Formula & Symmetry & Method & Signed inversion gap at the G0W0 level (negative when bands are inverted) [eV] & G₀W₀ margin of the topological class [eV] \\
\hline
chalcopyrite LiInTe$_{2}$ & I-42d & G0W0 from HSE06 with spin-orbit coupling & 2.57 & 2.57 \\
BiGeTe$_{3}$ & P-31m & G0W0 from HSE06 with spin-orbit coupling & 0.30 & 0.30 \\
Li$_{2}$HgSnSe$_{4}$ & I-42m & G0W0 from HSE06 with spin-orbit coupling & 2.26 & 2.26 \\
Ge3Te4 & P-3m1 & G0W0 from HSE06 with spin-orbit coupling & 0.00 & 0.00 \\